Simulation summary

Sb4O5Cl2 (P21/c) | Meep, on r²SCAN+rVV10 with the gap of HSE06 | WGP extinction ratio at 193 nm 34.0 dB | wire-grid transmittance T at λ = 193 nm 26 %
BaTiCN2F4 (C2/m) | r²SCANh | optical permittivity ε_opt 4.01 | frequency of the lowest Γ-point optical mode -39 1/cm | highest Γ-point phonon frequency including LO–TO splitting 2267 1/cm
Y3Gd4LaO8Te2F4 (P4mm) | DFT (r2SCAN) | heat of formation -3.7 eV/atom
Ti5Mn6Ge7O30 (P-1) | r²SCAN+U | incompressibility 139 GPa
Ca2Tm6CP6 (Fm-3m), (111) surface | DFT (r2SCAN) | workfunction 4.2 eV
MgCdS2 (P3m1) | r²SCAN+rVV10 | volume 24 A^3/atom
BaSbO3 (R-3) | DD-r²SCANH with spin-orbit coupling | DD-r2SCANH minimum direct gap minus fundamental gap 1.16 eV
Li2In3Ge3 (Imm2), (100) surface | DFT (PBEsol) | workfunction 4.3 eV
sodium titanium disulfide (NaTiS2) (P63/mmc) | DFT (r2SCAN) | ħω_p,a 2.07 eV | plasma frequency along the b axis 2.07 eV | plasma energy along the c direction 0.06 eV
PtGe2P2 (P21/c) | DFT (r2SCAN) | elastic shear modulus 76 GPa | modulus of elasticity in tension 190 GPa
NbNOF6 (P-1) | r²SCANh | heat of formation -2.5 eV/atom
PtCoFe (I4mm) | DFT (r2SCAN) | incompressibility 212 GPa